PBEsol run on InAlAsSb (space group P3m1), (11-20) surface, 8.6 Å film finished: ionization energy = 5.08 eV
PBEsol run on hafnium titanate (space group No. 4), (100)-oriented surface, film 9.7 angstroms in thickness finished: mean distance to the nearest neighbour = 1.946 Å, distance between the film's outermost nuclei = 9.079 Å, shortest distance between two atoms = 1.780 Å
MACE-MPA-0 (machine-learned potential) run on BiSbSe₃ (space group No. 62) finished: formation energy = -0.33 eV/atom
HSE06 run on SnGeSeTe (space group R3m), (11-20) surface, 6.3 Å film finished: ionization energy = 5.00 eV
LDA run on NbMoS₃Se (space group No. 8), free-standing 2D crystal, 1 monolayer finished: calculated band gap = 0.00 eV
PBEsol run on TaNbO₅ (space group No. 11), (010)-oriented surface, film 7.7 angstroms in thickness finished: mean distance to the nearest neighbour = 1.868 Å, distance between the film's outermost nuclei = 6.294 Å, shortest distance between two atoms = 1.829 Å
LDA (VWN) run on epsilon-Au₃In, (100)-oriented surface, film 4.7 angstroms in thickness finished: density of states within about 0.2 eV of the Fermi level = 0.379 states/eV per atom
r²SCAN run on NiCu₅ (space group No. 12), (010)-oriented surface, film 7.2 angstroms in thickness finished: density of states within about 0.2 eV of the Fermi level = 0.407 states/eV per atom
r2SCAN+D3(BJ) run on indium monosulfide (space group No. 187), free-standing 2D crystal, 2 layers thick finished: ionization energy = 6.35 eV
PBE run on PbCdHgSn₂S₅ (space group No. 107) (remark: doubtful: the cells may differ in a second way, such as a distortion that only some of them made, so their differences needn't come from the stated change) finished: density = 6.314 g/cm³, mean distance to the nearest neighbour = 2.729 Å, lattice constant a = 4.072 Å, lattice constant c = 29.12 Å, mean distance from Cd to its 6 nearest neighbours = 2.812 Å, mean distance from Hg to its 6 nearest neighbours = 2.891 Å
PET-OMAD-S+D3(BJ) (machine-learned potential) run on Ga₅As₄Sb (space group No. 8) finished: formation energy = -0.22 eV/atom
PET-OMAD-S (machine-learned potential) run on CaHfAg₂Sn₄ (space group No. 123), neutral calcium on the tin site, 32-atom supercell, referenced to the pure elements finished: formation energy = -0.18 eV
PBE run on Sn2Ge6TeSSe6 (space group Cm) (remark: doubtful: it includes the strain energy of another functional's geometry) finished: formation energy = -0.27 eV/atom
PBE run on scandium niobate (space group No. 15) finished: volume = 11.3 Å³/atom
PBEsol run on LiIrGa2, (110) film, about 8 Å thick, with Ag for the outermost Li finished: density of states within about 0.2 eV of the Fermi level = 0.440 states/eV per atom
SCAN run on SiSn (space group Imm2) (remark: doubtful: it includes the strain energy of another functional's geometry) finished: formation energy = 0.25 eV/atom
PBE run on Li₂Mg (space group No. 63), (100)-oriented surface, film 12.2 angstroms in thickness finished: surface energy = 0.60 J/m2
LDA run on MoReSe₄ (space group No. 8), free-standing 2D crystal, 2 layers thick finished: work function = 4.45 eV
PET-OMat-S (machine-learned potential) run on LiSrAlIn2P4 (space group P-42m) finished: volume = 25.4 Å³/atom
PBEsol run on HfSnZr2O8, sheet finished: hole mass (harmonic mean over directions) = 2.177 m_e, energy of mixing from HfZrO4 and SnZrO4 as such sheets = 15.61 meV/atom
PBEsol run on Ga₃AsSb₂ (space group No. 156), neutral hydrogen interstitial, 24 atoms/cell finished: density of states within about 0.4 eV of the Fermi level = 0.123 states/eV per atom
PBE run on In3P2As (space group I-4m2), (100) surface, 8.5 Å film finished: electron affinity = 4.07 eV
PBE run on beta-sodium disulfide (space group No. 194), substitutional phosphorus on the sulfur site, (0001)-oriented, in-plane biaxial strain of +1%, 1 of 16 sites doped finished: net spin moment of the cell = 1 μB, largest spin moment on one atom = 0.638 μB
PBEsol run on VMoN₂ (space group No. 164), (10-10)-oriented surface, film 7.2 angstroms in thickness finished: mean distance to the nearest neighbour = 2.013 Å, distance between the film's outermost nuclei = 6.050 Å, shortest distance between two atoms = 1.953 Å
AM05 run on dibarium nitride (space group No. 166), (11-20)-oriented surface, film 7.9 angstroms in thickness finished: work function = 0.25 eV
PBEsol run on ZrTiN₂ (space group No. 156), neutral nitrogen vacancy, 36 atoms/cell finished: density of states within about 0.4 eV of the Fermi level = 0.339 states/eV per atom
r²SCAN run on Al₄HfZrC₅ (space group No. 160), neutral hafnium on the aluminum site (site 2 of 4), 33-atom supercell, referenced to the pure elements (remark: doubtful: it includes the strain energy of another functional's geometry) finished: formation energy = -0.52 eV
PBEsol run on YTeF (space group No. 166), neutral yttrium vacancy (next to 6 Te), 24-atom supercell, referenced to the pure elements (remark: doubtful) finished: formation energy = 5.29 eV
PBE run on HfSn₂GeO₈ (space group No. 35), substitutional gallium on the tin site (site 1 of 2), 1/4 substitution finished: lattice constant a = 6.676 Å, lattice constant b = 6.729 Å, lattice constant c = 6.259 Å, mean distance from the doped site to its 6 nearest neighbours = 2.038 Å, change in volume per atom = -1.656 %
PBE+D3(BJ) run on MoVS3Se (space group P3m1), P substituting for Se, 1 in 4 finished: lattice constant a = 3.178 Å, lattice constant c = 11.74 Å, mean distance from the doped site to its 3 nearest neighbours = 2.417 Å, change in volume per atom = -1.637 %
PBE run on Sr₃CdIrO₆ (space group No. 167) (remark: doubtful) finished: density of states within about 0.4 eV of the Fermi level = 0.340 states/eV per atom, spin polarisation near the Fermi level = -44.78 %
PET-OMat-S (machine-learned potential) run on B1 vanadium carbide, substitutional zirconium on the vanadium site, 1/16 substitution finished: substitution energy = 0.27 eV